Task: estimate the PET-MAD-S 1.6+D3(BJ) (machine-learned potential) result for Na₂PtBr₆ (space group No. 148).
Answer: ΔH_f -1.22 eV/atom
In experiments on Na2PtBr6 (phase not stated), the formation enthalpy is -221.8 kcal/mol (298 K).

Q: What does PBEsol give for Ga₃AlPBi₂As (space group No. 25)?
A: The ΔH_f is -0.08 eV/atom.

Task: estimate the vdW-DF-cx result for VFeCoSi (space group No. 216).
Answer: ΔH_f -0.52 eV/atom

Task: estimate the HSE06 result for Cs₃Nb₂BiO₉ (space group No. 164).
Answer: ΔH_f -1.80 eV/atom